Computed values

Within the bands' velocities (r2SCAN, with PBEsol's spin-orbit correction), HfZr$_{2}$C$_{2}$ (#12) (spin-orbit: if heavy) is found to have a ħω_p (r2SCAN, incl. any SOC correction) of 3.54 eV.
Ta3W2Mo4 (I4/mmm) (spin-orbit: if heavy) was studied in the bands' velocities (r2SCAN, with PBEsol's spin-orbit correction), where its ħω_p (r2SCAN, incl. any SOC correction) equals 6.35 eV.
Within the bands' velocities (r2SCAN, with PBEsol's spin-orbit correction), NaCl-type ScBi is found to have a ħω_p (r2SCAN, incl. any SOC correction) of 2.41 eV.
Within the bands' velocities (r2SCAN, with PBEsol's spin-orbit correction), ScHf (#51) (spin-orbit: if heavy) is found to have a ħω_p (r2SCAN, incl. any SOC correction) of 2.80 eV.